Calculated properties

Crystal, Case, Method, Remark, "Strongest-binding-site segregation energy, relative to the most stable site in bulk Ir (negative if bound) [eV]"
Cl at the Σ9 (221)[1-10] symmetric tilt grain boundary in fcc Ir, 1.13 solute atoms per nm², PBEsol, the same calculation in r2SCAN missed its lab check, -1.79